Calculated properties

formula, system, functional, result
gaseous Zn(SH)2⁺, "doublet, cation of: bis(sulfanyl)zinc", ωB97X-D3(BJ), Hirshfeld charge of the zinc atom 0.59 e; least positive Hirshfeld charge on one sulfanyl ligand -0.03 e; most positive Hirshfeld charge on one sulfanyl ligand 0.44 e; Hirshfeld spin population on the Zn atom 0.02; lowest Hirshfeld spin population on one sulfanyl ligand 0.06; highest Hirshfeld spin population on one sulfanyl ligand 0.92
gaseous ZnMe(CH2tBu), name: methyl(neopentyl)zinc, ωB97X-D3(BJ), Hirshfeld charge of the zinc atom 0.47 e; Hirshfeld charge of the methyl ligand -0.24 e; Hirshfeld charge on the neopentyl ligand -0.22 e